DFT results

r2SCAN+rVV10 predicts that Ge(111):Cl with one Cl on every top-layer Ge atom, plus 9.6 adsorbed Cl per nm² (1.25 nm² cell) (remark: a rebuilt layer, which a real surface needn't reach; from a provisional projection) has an initial mean ICOHP of intact Ge–Ge backbonds, surface Ge later bonded to 1 added Cl of -5.23 eV and an ICOHP_avg,after of retained Ge–Ge back bonds for surface Ge coordinated by 1 added Cl of -5.25 eV.